DFT results

We ran r2SCAN+U on MnBi₂Ba₃O₉ (P3̄m1, no. 164) and found that its net magnetic moment μ is 0.00 μB/atom.
When ZrMnBa₂Se₅ (Cmc2₁, no. 36) is calculated with r2SCAN+rVV10, the net magnetic moment μ is 0.00 μB/atom.
When RuPu₃Ca₄N₈ (R3̄m, no. 166) is calculated with r²SCAN, the net magnetic moment μ is 0.62 μB/atom.
We ran r²SCAN on PtV₂Si₂ (P4/mbm, no. 127) and found that its net magnetic moment μ is 0.00 μB/atom.
When Cs2U3PuO12 (R-3m) is calculated with r2SCAN+U, the net magnetic moment μ is 0.22 μB/atom.
When Cu2Sn2Cl7 (C2/m) is calculated with r2SCAN+rVV10, the net magnetic moment μ is 0.00 μB/atom.
We ran r2SCAN+U+rVV10 on VInYCl₆ (P3̄1c, no. 163) and found that its net magnetic moment μ is 0.00 μB/atom.
When V2Rh3Pd (Cmmm) is calculated with r²SCAN, the net magnetic moment μ is 0.26 μB/atom.
We ran r²SCAN on ZrNbMn2 (P4/mmm) and found that its net magnetic moment μ is 0.98 μB/atom.
When Pd₆Ni₂Fe (Fmmm, no. 69) is calculated with r²SCAN, the net magnetic moment μ is 0.80 μB/atom.
We ran r2SCAN+rVV10 on CeHBrCl (P6₃mc, no. 186) and found that its net magnetic moment μ is 0.00 μB/atom.
When CaYMgZn (P4mm) is calculated with r²SCAN, the net magnetic moment μ is 0.10 μB/atom.